Computed values

Task: estimate the WC result for Sn$_2$GeSi$_5$ [Amm2, No. 38].
Answer: computed electronic band gap 0.2 eV

Q: What does B3PW91 give for alpha-MoNiO$_4$ (ε$_{biax}$ = +2.4% in the (100) plane)?
A: The magnetic moment per atom is 0.3 μB/atom.

Q: What does MACE-MPA-0+D3(BJ) (machine-learned potential) give for Pb$_2$HgMgAs$_4$ [I$\bar{4}$, No. 82] (ε$_{biax}$ = -0.5% in the (001) plane)?
A: The ΔE vs. the undeformed cell is 0.127 meV/atom and the avg. in-plane stress (+ = tension) is -0.137 GPa.

Q: What does CAM-B3LYP give for Zn$_3$Mg$_2$Se$_2$O$_3$ [P1, No. 1] (at the lattice parameters of Mg$_2$Zn$_3$S$_2$O$_3$)?
A: The computed electronic band gap is 5.2 eV.

Q: What does MACE-MPA-0 (machine-learned potential) give for AlNiCo [I4mm, No. 107]?
A: The minimum optical phonon frequency ω$_{min}$ at the Γ point (imaginary modes negative) is 179.4 cm⁻¹.

Q: What does DD-RSH-CAM give for Zn$_4$Li$_{10}$O$_9$ [P4$_2$/nmc, No. 137]?
A: The computed minimum direct band gap is 6.164 eV.

Q: What does SCAN give for IrKS$_2$ [P6$_3$/mmc, No. 194]?
A: The computed electronic band gap is 1.5 eV.

Q: What does M08-HX give for AuCl$_3$ [P2$_1$/c, No. 14] (applied [001]–[010] shear of +3%)?
A: The computed electronic band gap is 5.0 eV.

Q: What does TM give for In$_3$Sc$_4$Te [Cmmm, No. 65] (at the lattice parameters of Sc$_4$Bi$_3$Te)?
A: The density of electronic states g(E) within roughly 0.2 eV on either side of the Fermi level is 0.800 states/eV per atom.

Q: What does r2SCAN give for In$_3$Pt$_4$Ge [I4/mmm, No. 139]?
A: The minimum optical phonon frequency ω$_{min}$ at the Γ point (imaginary modes negative) is 12.16 cm⁻¹.

Q: What does r2SCAN give for YLaO$_3$ [P$\bar{6}$m2, No. 187] (ε$_{biax}$ = +0.8% in the (0001) plane)?
A: The atomic volume is 21 Å³/atom.

Q: What does HSE06 give for BiIrLaO$_6$ [P$\bar{3}$1c, No. 163]?
A: The computed electronic band gap is 0.0 eV.

Q: What does PET-OMAD-S (machine-learned potential) give for MgPt4Zn3 [I4/mmm] (+2.4% biaxial strain in the (100) plane)?
A: The atomic volume is 15 Å³/atom.

Task: estimate the HSE06 result for Ca$_3$BaO$_4$ [Cmmm, No. 65].
Answer: computed electronic band gap 4.3 eV

Task: estimate the r2SCAN result for HfInS2 [R-3m].
Answer: bulk modulus B 39 GPa

Task: estimate the LAK result for Mn$_2$PbF$_6$ [P$\bar{3}$1m, No. 162] (magnetic ordering: ferromagnetic).
Answer: maximum atom-resolved spin moment 4.602 Bohr magnetons